Q: What does HSE06 hybrid DFT give for Al in place of Hf in the a-HfO2 stack between TiN(001) electrodes (3.2 Å from the electrode's outer plane at interface 1, in the amorphous HfO2, at a site bonded to 1 N + 5 O, 8.6×10¹³ per cm²) (remark: one site in one model; the defect moves or rebonds away from this site)?
A: The electrons donated by the defect to the electrode (Bader) is -0.49 and the Bader effective charge of the Al atom (negative = electrons gained) is 2.57 e.